Computed values

Within GAM, Ga5Al2P3Sb4 (R3m) is found to have a volume per atom of 27 Å³/atom. Ni3In2Bi (P-6m2) was studied in DFT-PBEsol, where its c44 equals 44.19 GPa, its VRH Poisson's ratio equals 0.318, its vL (polycrystal) equals 4.269 km/s, its transverse elastic wave velocity in the polycrystal equals 2.207 km/s and its θD^el equals 283.3 K. Within TASK, Rb2BaThSe4 (P2/m) is found to have a calculated Eg^dir of 3.383 eV. NbTiCN (P2/m) was studied in PET-OMat-S (machine-learned potential), where its formation enthalpy equals -1.1 eV/atom. Within PET-OMat-S (machine-learned potential), Hf2FeRh (P4/mmm) (remark: without LO-TO splitting) is found to have a highest optical phonon frequency at Γ of 195 cm^-1. Within DFT-HSE06, In3AlP2As2 (R3m) is found to have a calculated Eg^dir of 1.260 eV. YTi2Al6 (P6/mmm) was studied in MACE-MPA-0 (machine-learned potential), where its formation enthalpy equals -0.3 eV/atom. SrCaMgTeO6 (Cm) was studied in DFT-r2SCAN, where its volume per atom equals 12 Å³/atom. Within DFT-PBEsol, MgZn3Te4 (Pmm2) is found to have a min. optical phonon freq. at Γ (imag. as negative) of 44.53 cm^-1, an average κL at 300 K of 11.75 W/mK and a lattice thermal conductivity (κxx + κyy + κzz)/3 at 300 K with one isotope per element of 12.10 W/mK. HfPdGe (P63mc) was studied in PET-MAD-S 1.6 (machine-learned potential), where its c44 equals 71.02 GPa, its VRH Poisson's ratio equals 0.325, its vL (polycrystal) equals 4.444 km/s, its transverse elastic wave velocity in the polycrystal equals 2.265 km/s and its θD^el equals 291.9 K. RbLiZnO2 (C2/m) was studied in MACE-MPA-0 (machine-learned potential), where its volume per atom equals 14 Å³/atom. Within DFT-r2SCAN, TaNi4 (I4/m) is found to have a formation enthalpy of -0.2 eV/atom. Within DFT (LDA), BiInS3 (P21/m) (remark: doubtful: it includes the strain energy of another functional's geometry) is found to have a formation enthalpy of -0.5 eV/atom. Co2Al2Ge (P-3m1) was studied in DFT (LDA) (remark: doubtful: it includes the strain energy of another functional's geometry), where its formation enthalpy equals -0.5 eV/atom. ScPdGa (Cmcm) was studied in DFT-PBEsol, where its volume per atom equals 17 Å³/atom. TaNiCu2 (P4mm) was studied in DFT-r2SCAN, where its DOS within ~0.2 eV of EF equals 0.506 states/eV per atom and its mean Fermi speed equals 4.602 10⁵ m/s.